Simulation summary

bare W(110) surface, surface W atom (bonded to 10 W, and to Si and I of the adsorbate; 0.1 Å above the adsorbate-free surface's top heavy atom; one of 2 alike) beside reacted SiI4 (split into Si (on W) and 4 × I (on W)), surface concentration Γ = 0.88 nm⁻²; r2SCAN on r2SCAN+rVV10 geometries (remark: other products may be lower); Bader atomic charge q(W) in the electronic ground state 0.05 e; Q_Bader of W (final state, incl. core-hole charge) -0.59 e; max–min spread in initial-state W 4f7/2 chemical shifts among like atoms 0.21 eV